DFT results

Formula; Space group; Theory; Magnetic moment [μB per atom]
ScZrFeCo; P4mm; r²SCAN; 0.01
Ti5Ta2Nb; Fmm2; r²SCAN; 0.00
Bi₂MnRhO₈; Cmmm; r²SCAN; 0.00
Ti₃Fe₂Co; P4/mmm; r²SCAN; 0.18
MgFePd4Ga2; P4/mmm; r²SCAN; 0.00
Pb₂InUS₆; R3; r2SCAN+rVV10; 0.00
titanium (Ti); Cmcm; r²SCAN; 0.01
CsNiOs2O8; P-1; r2SCAN+U; 0.08